DFT results

According to PET-OMat-S (machine-learned potential), GdRu2 (Fd-3m) (-2.4% biaxial strain in the (001) plane) has a volume per atom of 18.0 Å3/atom.
At the PBE+D3(BJ) level, TlSbO2 (P4mm) (-0.75% biaxial strain in the (001) plane) shows a volume per atom of 18.5 Å3/atom.